When the AlP(110)/PbS(100) heterojunction is calculated with r2SCAN+rVV10 with HSE06 band edges, the valence band step from PbS to AlP is -0.54 eV. We ran DFT (r2SCAN) on Pd(001) contact on GaN(0001) with Ga replaced by In at the interface (0.71 × 10¹⁴ atoms per square centimeter) (remark: an idealized interface; this method failed its lab check on Si and Ge) and found that its E(solute at interface) − E(solute in bulk GaN) is -0.95 eV and its ΔSBH for electrons (doped − undoped) is 0.05 eV. We ran DFT (r2SCAN) on S_Si at the GaP/Si(001) heterointerface (0.84 × 10¹⁴ atoms per square centimeter) and found that its interfacial segregation energy (Si bulk reference) is -0.30 eV. When TiO2(110) [P4_2/mnm] on top of GaSb(110) is calculated with r2SCAN+rVV10, the work of separation (WoS) is 0.29 J/m^2, the shortest nearest-neighbor distance across the interface is 1.89 Å and the interface dipole potential step ΔV is 1.06 eV. We ran DFT (r2SCAN) on Hf on BP(001) and found that its interfacial energy is -0.15 J/m^2. When AuSn(10-10) on top of Pt2Si(101) is calculated with r2SCAN+rVV10, the work of separation (WoS) is 1.69 J/m^2, the shortest nearest-neighbor distance across the interface is 2.50 Å and the work function difference (AuSn minus Pt2Si) is -0.68 eV. We ran r2SCAN with HSE06 band edges on the interface between PtTe and AlN(000-1) (remark: this method failed its lab check) and found that its n-type Schottky barrier is 3.74 eV and its p-type Schottky barrier is 1.87 eV. We ran r2SCAN+rVV10 on the cubic CdSe(100)/InAs(100) heterojunction, fit 3 (remark: this method missed its lab check) and found that its conduction band step from InAs to CdSe is 0.43 eV. We ran r2SCAN with HSE06 band edges on the interface between Ta2B and AlAs(001) (remark: this method failed its lab check) and found that its n-type Schottky barrier is 0.73 eV and its p-type Schottky barrier is 1.27 eV. We ran DFT (r2SCAN) on Ga_Si at the Pt2Si(001)/Si(001) interface (1.69 × 10¹⁴ atoms per square centimeter) (remark: another sort of site lies lower; the contact is strongly strained; an idealized interface; this method failed its lab check) and found that its total energy with the impurity replacing Si in the interior of Si minus that with it at the main interface site is 0.67 eV, its substitutional impurity energy in the seventh atomic plane of silicon, referenced to the principal interface site is 0.58 eV, its relative energy (Si site in the 3rd Si atomic layer vs. main interface site) is 0.27 eV, its energy difference ΔE (substitutional site in the 2nd Si atomic plane minus main interfacial site) is 0.30 eV, its site energy w.r.t. the main interface site (substitutional, 1st Si atomic layer) is 0.11 eV and its relative energy when substituting for Si in the first Pt2Si atomic layer (main interface site = 0) is 0.00 eV. We ran r2SCAN with HSE06 band edges on Zr6FeAl2 on 6H-SiC(000-1) (remark: this method failed its lab check) and found that its n-type Schottky barrier is 1.94 eV and its p-type Schottky barrier is 0.97 eV. We ran r2SCAN+rVV10 on InAs(110) on top of SiO2(100) [P4_12_12] and found that its shortest nearest-neighbor distance across the interface is 1.83 Å. When the Mg3NF3(100)/Ba2SnO4(001) heterojunction is calculated with r2SCAN+rVV10 with HSE06 band edges, the valence band step from Ba2SnO4 to Mg3NF3 is 0.39 eV and the conduction band step from Ba2SnO4 to Mg3NF3 is 1.45 eV. When Cu3Al(100) on top of NiTiO3(0001) is calculated with r2SCAN+rVV10, the shortest nearest-neighbor distance across the interface is 1.85 Å and the interface dipole potential step ΔV is 1.05 eV. When the C54-type TiSi2(111)–Nb(110) interface is calculated with r2SCAN+rVV10, the interfacial separation is 1.79 Å. We ran r2SCAN+rVV10 on monolayer Mo0.5W0.5Te2 stacked on monolayer HfS2 (remark: unreliable, as it has next to no gap) and found that its binding energy Eb is 15.76 meV/Å², its interlayer spacing is 3.60 Å and its potential step due to the interface dipole is -0.161 eV. When IrSi(101) on RbCl(100) is calculated with r2SCAN+rVV10 with HSE06 band edges (remark: this method failed a lab check: a barrier's change between two metals on one substrate), the n-type Schottky barrier is 3.69 eV and the p-type Schottky barrier is 2.61 eV. We ran r2SCAN with HSE06 band edges on crystalline V3Al on amorphous HfSiO4 with 4.5 O/nm² between them (remark: a learned potential made the glass; doubtful) and found that its p-type Schottky barrier is 4.388 eV. When monolayer Mo0.75W0.25Se2 stacked on monolayer MoSeTe is calculated with r2SCAN+rVV10 with HSE06 band edges (remark: this method failed a lab check: barrier for holes), the valence band step from Mo0.75W0.25Se2 to MoSeTe is 0.476 eV. We ran r2SCAN+rVV10 on CaPtF6(01-12) on top of LaYO3(110) and found that its work of separation (WoS) is 0.94 J/m^2, its shortest nearest-neighbor distance across the interface is 2.15 Å and its interface dipole potential step ΔV is 2.28 eV. When HfW2 on Si(110) is calculated with r2SCAN with HSE06 band edges (remark: this method failed its lab check), the n-type Schottky barrier is 0.29 eV and the p-type Schottky barrier is 0.83 eV. Experiment gives the interface of GaAs with Ga0.5Al0.5As a valence band offset of 0.21 eV (in size, deduced from two-dimensional hole gas at modulation-doped heterojunction). We ran r2SCAN+rVV10 with HSE06 band edges on the GaAs(110)/AlGaAs2(112) [zincblende (110)] heterojunction, fit 2 (remark: not checked against measurements) and found that its valence band step from AlGaAs2 to GaAs is 0.29 eV and its conduction band step from AlGaAs2 to GaAs is -0.15 eV. When La0.5Y0.5Al0.25In0.75O3/KTaO3 on KTaO3(001) is calculated with a dielectric-dependent hybrid + spin-orbit coupling (remark: this method failed a lab check: barrier for electrons), the conduction band step from La0.5Y0.5Al0.25In0.75O3 to KTaO3 is -1.622 eV. We ran DFT (r2SCAN) on the interface between VSi2 and Si(001), with Ca segregated at the interface and found that its interfacial energy is 1.40 J/m^2. When Al3W/a-SiO2 is calculated with r2SCAN with HSE06 band edges (remark: a learned potential made the glass; doubtful), the p-type Schottky barrier is 5.232 eV. We ran DFT (r2SCAN) on the interface between LaSn3 and AlGaAs2(110) and found that its interfacial energy is 0.28 J/m^2. We ran r2SCAN+rVV10 on the V2O5(001)–Cu(001) interface and found that its interfacial separation is 1.49 Å. We ran r2SCAN+rVV10 on Y2SiO5(11-1) on top of rhombohedral Al2O3(0001) and found that its work of separation (WoS) is 1.94 J/m^2, its shortest nearest-neighbor distance across the interface is 1.72 Å and its interface dipole potential step ΔV is -0.63 eV. We ran DFT (r2SCAN) on crystalline Ta3Ni on amorphous Al2O3 with 4.5 O/nm² between them (remark: a learned potential made the glass) and found that its workfunction of the detached gate metal is 4.789 eV and its unrelaxed interfacial separation energy per unit area is 2.838 J/m^2. When a-Zr0.7Y0.3O1.85/GaN is calculated with DFT (r2SCAN) (remark: a learned potential made the glass), the insulator mass density ρ is 5.162 g/cm³ and the electronic dielectric constant of the gate insulator is 4.233. When Pt2Si(101) on top of Ge(111) is calculated with r2SCAN+rVV10, the shortest nearest-neighbor distance across the interface is 2.42 Å. When crystalline TaW on amorphous Al2O3 with 7 O/nm² between them is calculated with r2SCAN with HSE06 band edges (remark: a learned potential made the glass; doubtful), the p-type Schottky barrier is 3.662 eV.